DFT results

[r²SCAN on HSE06 geometries] w-AlN, defect pair of a S atom occupying a N lattice site and a Zr atom occupying an Al lattice site (S_N–Zr_Al), charge 0, spin 1, about C3v symmetry, nucleus: Al with 4 N at 1.87 to 1.96 Å, 2.76 Å from the atom with the most spin, mean of 3 alike: aluminum-27 nuclear quadrupole coupling eQV_zz/h = -3.91 MHz, Voronoi spin population of the atom = 0.046 electrons
[PBEsol on HSE06 geometries] alpha-Al2O3 [R-3c], interstitial Ru, charge +1, spin 1/2, about Ci symmetry, nucleus: Al with 6 O at 1.84 to 2.05 Å, 2.84 Å from the atom with the most spin, mean of 2 alike: aluminum-27 nuclear quadrupole coupling eQV_zz/h = -1.88 MHz, Voronoi spin population of the atom = -0.001 electrons